Formula, System, Functional, Remark, Closest bonding distance of adsorbate Si to surface Ru [angstrom], Closest bonding distance of adsorbate H to surface Ru [angstrom], Largest adsorption-induced change in Si-H bond length [angstrom], Largest adsorption-induced change in Si-N bond length [angstrom]
SiH3(NiPr2) on Ru(0001) with one hcp-hollow O per four surface Ru atoms in a (2×2) arrangement, "adsorbed as the whole molecule, 0.99 per square nanometre", r2SCAN+rVV10, "at best metastable, as a reacted form is lower in r2SCAN+rVV10", 2.95, 1.73, 0.118, -0.012